{"formula": "α-AlF3(01-12) at its fivefold site", "case": "reaction Al* + 3 F* + H2(g) → Al vacancy + AlHF2(g) + HF(g) at a top Al atom (originally bonded to 5 F), 1.92 nm² cell", "xc": "rev-vdW-DF2//r2SCAN+rVV10", "remark": "r2SCAN+rVV10 missed its lab check on which materials etch", "overall reaction energy per atom removed [eV]": 6.28}